Computed values

Q: What does r2SCAN meta-GGA give for W3Cr (space group Fm-3m, cubic)?
A: The calculated energy gap is 0.0 eV.

Q: What does DFT (PBEsol) give for CaSnF6 (space group P312, trigonal) (at 8 GPa)?
A: The calculated energy gap is 5.5 eV.

Q: What does WC give for Pb3O4 (space group Pbam) (+1.5% biaxial strain in the (100) plane)?
A: The calculated energy gap is 1.0 eV.
As measured, unstrained Pb3O4 (red lead, P42/mbc) has a band gap of 2.14 eV.

Task: estimate the HSE06+D3(BJ) result for Bi2Se2IBr (space group Pm, monoclinic).
Answer: calculated energy gap 1.8 eV

Task: estimate the DFT (PBEsol) result for VZr2CN2 (space group Imm2, orthorhombic).
Answer: calculated energy gap 0.0 eV

Q: What does DSH give for K2AcLuSe4 (space group P2/m, monoclinic)?
A: The calculated energy gap is 3.7 eV.

Task: estimate the r2SCAN meta-GGA result for InGa2Al2As5 (space group I-4m2, tetragonal).
Answer: calculated energy gap 1.1 eV

Task: estimate the HISS result for InGaAlP3 (space group Pmm2).
Answer: calculated energy gap 2.5 eV

Q: What does HSE12s give for Mg2PtPd (space group P4/mmm, tetragonal)?
A: The calculated energy gap is 0.0 eV.

Q: What does DD-r2SCANH+SOC give for Fr5HF4 (space group I4/m)?
A: The calculated energy gap is 5.5 eV.

Task: estimate the HSE06 hybrid DFT result for Si (space group C2/m, monoclinic) (+4.5% biaxial strain in the (001) plane).
Answer: calculated energy gap 0.5 eV
In experiments on unstrained Si (phase not stated), the band gap is 1.12 eV (298 K, indirect, bulk).

Task: estimate the SOGGA result for WAg2Ni (space group Pmmm, orthorhombic).
Answer: calculated energy gap 0.0 eV

Q: What does HSE06 hybrid DFT give for CaNiSn (space group P4/nmm) (on the lattice of CaNiGe)?
A: The calculated energy gap is 0.0 eV.

Q: What does HSE06 hybrid DFT give for Hf2Pt2AlSb (space group I-42d, tetragonal)?
A: The calculated energy gap is 1.4 eV.

Task: estimate the HISS result for PbCdSn2Se4 (space group P2/m, monoclinic) (+0.75% uniaxial strain along [100]).
Answer: calculated energy gap 0.0 eV

Task: estimate the HSE06 hybrid DFT result for TiZnIn2 (space group P4/mmm).
Answer: calculated energy gap 0.0 eV